CuP₄Se₃I (Cmce) by HSE06 → calculated smallest valence-to-conduction band separation at the same k-point 1.83 eV, calculated band gap in the presence of spin-orbit coupling 1.77 eV, calculated lowest direct bandgap including spin-orbit interaction 1.77 eV
PtY₆Se₂S₃ (C2/m) by r²SCAN (remark: metallic, and in good metals electrons carry most of the heat) → Pugh's ratio B/G 1.80, longitudinal sound velocity 4.93 km/s, S-wave velocity VS 2.78 km/s, average acoustic velocity 3.09 km/s, θ_Debye 325 K, amorphous limit of the lattice thermal conductivity 0.73 W/m·K